formula & symmetry & system & functional & calculated electronic band gap [eV] \\
\hline
RbCuO & #139 & - & GGA-PBEsol & 1.10 \\
TiNbGaAl & #47 & -1% biaxial strain in the (100) plane & optB86b-vdW & 0.00 \\